DFT-PBE gives ordered SrHf₀.₅Ti₀.₅O₃ [#225] (+2.4% (001) biaxial strain) (remark: doubtful) a mh* (harmonic average over directions) of 1.315 m_e and an elastic strain energy of 15.37 meV/atom.
DFT-PBE gives PbSi₄C₅ [#160] (+1% [0001] uniaxial strain, lateral dimensions fixed) a calculated band gap Eg of 0.0 eV.
MACE-MPA-0 (machine-learned potential) gives Co₃Bi₂Te₂ [#12] a shear modulus (VRH average) of 14.79 GPa, an aggregate Young's modulus Y (VRH) of 38.42 GPa, a Hill-averaged Poisson ratio of 0.299, a longitudinal acoustic velocity (polycrystalline average) of 2.419 km s⁻¹, a transverse acoustic velocity vT in polycrystalline form of 1.296 km s⁻¹ and a Debye temperature ΘD from the average sound velocity of 151.8 K.
DFT-PBEsol predicts that Ni2NBr [P-6m2] has an E_form of 0.4 eV per atom.